Simulation summary

1. Ca₆Fe₇V₃O₂₄ in I-43d: r2SCAN+U energy of formation -2.49 eV per atom
2. HfTa2N in P4/nmm: Eliashberg theory (on r2SCAN's linear response, with PBEsol's spin-orbit correction) coherence length without defects in r2SCAN, with any correction for spin-orbit coupling 167 nm, product of λ and the phonons' mean square energy in r2SCAN, with any correction for spin-orbit coupling 272 meV², logarithmic mean energy of the phonons that couple 14.2 meV